r²SCAN gives F substituting for O next to a Si antisite on the Hf site in zircon-type HfSiO4 (lowest-energy configuration for each charge state) (remark: not checked against measurements) a lowest principal value of the elastic dipole (positive if it expands the crystal) (charge +1, Fermi level at the valence band top) of -21.3 eV, a middle principal value of the elastic dipole (positive if it expands the crystal) (charge +1, Fermi level at the valence band top) of -7.8 eV and a highest principal value of the elastic dipole (positive if it expands the crystal) (charge +1, Fermi level at the valence band top) of 7.0 eV.